Simulation summary

At the r2SCAN level, monoclinic Li4Cl3Br in C2/m, no. 12 (biaxially strained by +2.4% in the (010) plane, cell otherwise fixed) (remark: doubtful) shows a hole mass (harmonic mean over directions) of 1.061 m_e. According to PBE, Cd2HfO4 in Pbam has a density of 8.218 g/cm³, a mean distance to the nearest neighbour of 2.147 Å, a lattice constant a of 5.562 Å, a lattice constant b of 10.49 Å, a lattice constant c of 3.238 Å and a mean distance from the Hf site to its 6 nearest neighbours of 2.115 Å. At the LDA level, monoclinic Ge4SSe2Te in Pm, no. 6 (-0.5% uniaxial deformation along [010]) (remark: doubtful) shows a mean electron effective mass of 0.24 m_e. According to PBE+D2, trigonal CoAgAl in P3m1, no. 156 has a net magnetic moment of 0.4 μB/atom. According to SCAN, monoclinic InGaAsP in Cm, no. 8 (-3% isotropic strain within the (010) plane) has a hole mass (harmonic mean over directions) of 0.146 m_e. According to r2SCAN+rVV10, orthorhombic GaB3P4 in Imm2, no. 44 (external pressure of 3 GPa) has a lattice constant a of 3.326 Å, a lattice constant b of 13.42 Å, a lattice constant c of 5.884 Å, a density of 2.860 g/cm³, a mean distance to the nearest neighbour of 1.897 Å and a mean distance from the P site to its first shell of neighbours of 1.897 Å. At the PBE level, hexagonal RhCo in P-6m2, no. 187 shows a net magnetic moment of 1.2 μB/atom. According to PET-OMat-S (machine-learned potential), tetragonal KCuWN2 in P-4m2, no. 115 has an elastic constant C11 of 51.19 GPa, an elastic constant C12 of 113.3 GPa, an elastic constant C13 of 25.10 GPa, an elastic constant C33 of 79.88 GPa and an elastic constant C44 of 0.83 GPa.